Calculated properties

compound, symmetry, case, method, result
monoclinic Hf2ZrTiSe8, P2/m, -, HISS+SOC, theoretical minimum direct energy gap 1.002 eV
trigonal Sc2CF2, P-3m1, -, HSE06+D3, volume 12.6 Å³/atom
tetragonal ordered Hg0.8Zn0.2S, I-4m2, "(100) face, 6.1-Å-thick slab", LDA, EA 4.50 eV
monoclinic CoNiTe4, C2/m, "(010) face, 7.7-Å-thick slab", SevenNet-l3i5 (machine-learned potential), E_surf 0.52 J/m²